With LAK ΔSCF on r²SCAN geometries, we obtain for an In atom (neighbours O at 2.05, 2.14, 2.15, 2.19 and 2.19 Å; nearest metal Ga at 3.11 Å) in amorphous In-Ga oxide (In:Ga = 3:1) (defect-free, quenched sample 3) (remark: not checked against measurements; a learned potential made the glass) an In 3d core-level binding energy shift relative to the In average in the defect-free film of 0.36 eV.
Calculations on gaseous Co(O2CH)2⁺ (triplet, cation of: bis(formato)cobalt) with ωB97X-D3(BJ) yield a q_Hirshfeld(Co) of 0.75 e, a Hirshfeld charge on each formato ligand of 0.13 e, an unpaired spin population on cobalt from Hirshfeld analysis of 2.02 and a Hirshfeld spin population on each formato ligand of -0.01.
Calculations on the gas-phase dissociation RuF3(OH) → RuF2(OH) + F with ωB97M-V//ωB97X-D3(BJ) (remark: not checked against measurements; a ground state's spin is unsure) yield a bond cleavage energy at 0 K of 3.31 eV.
Calculations on the surface reaction Ru(C2H5)(ads) + O(ads) → Ru(C2H4)(ads) + OH(ads) on Ru(0001) with rev-vdW-DF2 (remark: this method puts whole depositions too far uphill) yield a reaction energy E_rxn, non-interacting separate adsorbates of 0.38 eV.
With non-spin-polarized r²SCAN+rVV10//rev-vdW-DF2 in VASP, we obtain for the reaction SiCl2I* → SiCl2* + I* on hexagonal MoSi2(10-11) (remark: the same calculation in rev-vdW-DF2 missed its lab check; these minima needn't be the lowest) a ΔE‡_fwd relative to the local minimum adjoining the TS on the reactant side of 0.137 eV and a barrier of the reverse reaction from the nearest minimum on the product side of the transition state of 0.564 eV.
With LDA, we obtain for 3L WSe2 (AbA CaC AbA) (stacking order: bottom → top, anions: uppercase) (remark: not checked against measurements) a fixed lattice constant (a = a_monolayer) of 3.252 Å, an electrostatic potential difference (vacuum above minus vacuum below) of 0.0 mV and a 2D electric polarization along the upward surface normal of 0.000 pC/m.
Calculations on the gas-phase dissociative electron attachment e⁻ + SiH2(nBu) → SiH2 + nBu⁻ with B2GP-PLYP-D3(BJ)//ωB97X-D3(BJ) (remark: not checked against measurements) yield a thermochemical onset at 0 K of 2.75 eV.
Calculations on a S(As) center in cubic InAs in F-43m (q = +1, defect density 1×10²⁰ cm⁻³, without phonon-carrier scattering) with PBEsol (partly with r²SCAN force constants) + T-matrix and Boltzmann transport (remark: the same calculation in r2SCAN missed its lab check on dopants that give free carriers; the host's gap nearly or wholly closes in this functional) yield a κ_lat at 300 K with the defects modeled as pure mass disorder of 19.5 W/m-K.
Calculations on the aqueous cleavage of the Si-O bond of SiF2-O in the ring SiF2O(SiH2O)3 (a cluster model of SiO2) by acid hydrolysis with H3O⁺ (3 further explicit waters, etchant at 1 mol/L, associative path) with ωB97M-V/SMD//B3LYP-D4 (remark: this method missed its lab check; probably too high, as the hydronium must stay beside the bond) yield an electronic energy of the reactant complex relative to the isolated reactants of -31.4 kJ mol⁻¹, an E_el(TS1, Si-O formation) − E_el(separated reactants) of -4.2 kJ mol⁻¹, an E_el(INT1, adduct) − E_el(separated reactants) of -20.7 kJ mol⁻¹, a ΔE(TS2, H transfer) relative to separated reactants of 3.3 kJ mol⁻¹, an electronic energy ΔE of intermediate 2 (adduct) referenced to the free reactants of -13.2 kJ mol⁻¹ and an electronic energy of TS3 (H transfer) relative to the separated reactants of 6.9 kJ mol⁻¹.
With ωB97M-V/SMD//B3LYP-D4, we obtain for the aqueous oxidation of the Si-Si bond of Si(SiH3)(CH3)(OH)-SiH3 (a cluster model of silicon with carbon) by HO2⁻ (stepwise oxidative pathway, 1 M etchant, 3 added explicit waters) (remark: this method missed its lab check) an electronic energy of the reactant complex relative to the isolated reactants of -64.4 kJ mol⁻¹, an E_el(TS1, Si-O formation) − E_el(separated reactants) of -36.0 kJ mol⁻¹, a relative electronic energy of the adduct intermediate (separated reactants set to zero) of -51.9 kJ mol⁻¹, an electronic energy of the second transition state relative to the separated reactants (Si-O forms, Si-Si breaks, O-O breaks and H transfer) of -39.1 kJ/mol and an E_el(product complex) − E_el(separated reactants) of -600.5 kJ mol⁻¹.
With r²SCAN+rVV10 on r²SCAN geometries, we obtain for interstitial Cu in amorphous TiSi2O6 (midgap Fermi level) (remark: not checked against measurements; a learned potential made the glass) a q of the most stable charge state of 1 e.
Calculations on the breakdown of surface-bound CH3 to adsorbed CH2 and one H adatom on iridium (111) precovered with 7.8 × 10¹⁴ CH3/cm² (surface cell area 1.03 nm²) with harmonic transition-state theory on rev-vdW-DF2 (remark: this method missed its lab check on clean surfaces' barriers; the layer rearranges into a higher form than its reference, and a lower one may exist; an adsorbed state may be short-lived) yield a log10 k_b (s⁻¹ per site, unit coverages) at 300 °C of 10.4.
With r²SCAN+rVV10, we obtain for AlN in the flat-layer P6_3/mmc-type hexagonal structure (planarity imposed), 16.7% of cation sites occupied by Sc (no applied stress, one SQS realization with cell contents Al40Sc8N48) an effective coordination number of Al of 4.6, an average length of bonds to Al of 1.961 Å, an effective coordination number of Sc of 4.9, an average length of bonds to Sc of 2.093 Å, an effective coordination number of N of 4.6 and an average length of bonds to N of 1.978 Å.
Calculations on TiP2 in Pnma (at the r2SCAN equilibrium geometry, lattice constants ordered b < a < c) with LAK + Boltzmann transport with a constant mean free path (remark: the same calculation in r2SCAN missed its lab check; so anisotropic that a polycrystal's value can lie far from the mean) yield an ordinary R_H at 295 K (H ∥ a, low-field limit, negative if electron-like) of 1.43 ×10⁻¹⁰ m³/C, a weak-field ordinary Hall coefficient at 295 K with the magnetic field along the b axis of -24.0 ×10⁻¹⁰ m³/C, a low-field ordinary R_H (295 K, H ∥ c) of -14.6 ×10⁻¹⁰ m³/C and an ordinary R_H at 295 K (low-field limit, directional average, negative if electron-like) of -12.4 ×10⁻¹⁰ m³/C.
Calculations on dicarbonyl(cyclopentadienyl)(ethyl)ruthenium adsorbed on a full inhibitor layer of (dimethylamino)trimethylsilane (bound by SiMe3(NMe2) + H* → SiC3H9* + C2H7N; 2.8 per nm²) on a-SiO2 (4.1 OH/nm²) (1.45 nm² supercell) with rev-vdW-DF2//r²SCAN+rVV10 (remark: not checked against measurements; one patch of a glass that a learned potential made; the slab has a lower form) yield a molecular adsorption energy, E(surface + molecule) − E(surface) − E(molecule) of -0.49 eV.
With r²SCAN, we obtain for an O atom (bonded to 2 In and 1 Zn; to 3 In and 1 Zn without the defect; 2.98 Å from the defect) at interstitial H (charge +1; as a hydroxyl; nearest metals Ga at 2.5 Å, In at 2.6 Å, In at 2.6 Å, Zn at 2.8 Å and In at 2.9 Å) in amorphous InGaZnO_x (In/Ga/Zn molar ratio 2/1/1) (remark: such values missed their lab check; a learned potential made the glass; the sign means little, as η is near 1) an oxygen-17 quadrupolar coupling C_Q of -2.56 MHz and a η_Q of 0.99.